rhombohedral LiMgH₃ in R3c | DD-RSH-CAM | computed bandgap difference (lowest direct − fundamental, DD-RSH-CAM): 0.32 eV
orthorhombic Cs₂ZnPb in Cmcm | DD-RSH-CAM with spin-orbit coupling | computed bandgap difference (lowest direct − fundamental, DD-RSH-CAM): 0.13 eV
trigonal Li₂SnN₂ in P-3m1 | DD-RSH-CAM with spin-orbit coupling | computed bandgap difference (lowest direct − fundamental, DD-RSH-CAM): 0.27 eV
orthorhombic Li₃AlP₂ in Ibam | DD-RSH-CAM | computed bandgap difference (lowest direct − fundamental, DD-RSH-CAM): 0.03 eV